Calculated properties

Task: estimate the rev-vdW-DF2 result for the reaction CH3NH2* → CH3* + NH2* on Si-terminated C54-TiSi2(111) (remark: not checked against measurements).
Answer: reaction energy (each species adsorbed separately) -0.67 eV

Q: What does HSE06 on r2SCAN geometries give for a Zn atom (bonded to 4 O; 2.77 Å from the defect) at interstitial H (charge +1; as a hydroxyl; nearest metals Zn at 2.4 Å, Zn at 2.6 Å, Zn at 2.6 Å, In at 2.7 Å and Zn at 2.8 Å) in amorphous In-Zn oxide (In:Zn = 1:2) (remark: such values missed their lab check; a learned potential made the glass)?
A: The quadrupole coupling C_Q of ⁶⁷Zn is 29.3 MHz.